Simulation summary

Crystal & Case & Method & Remark & Ground-state partial charge on Hf from Bader analysis [e] & QTAIM charge of Hf in the presence of the core hole, including the hole's charge [e] \\
\hline
bare monoclinic HfO2(-111) & surface Hf atom (bonded to 6 O, and to C of the adsorbate; 1.3 Å below the adsorbate-free surface's top heavy atom) beside intact adsorbed hexafluorobutadiene, coverage 0.76 per nm² & r²SCAN on r²SCAN+rVV10 geometries & at best metastable, as a reacted form is lower & 2.58 & 2.67 \\